We ran r2SCAN+rVV10 on the lanthanum gallium telluride LaGaTe$_2$ [P2$_1$/m, No. 11] and found that its B$_0$ is 51 GPa.
We ran r2SCAN on antiperovskite Ce$_3$AlN and found that its B$_0$ is 62 GPa.
We ran r2SCAN on the indium aluminum oxide In$_3$AlO$_6$ [R$\bar{3}$, No. 148] and found that its B$_0$ is 181 GPa.
We ran r2SCAN+rVV10 on Ba2BiInS5 [Cmc21] and found that its B$_0$ is 46 GPa.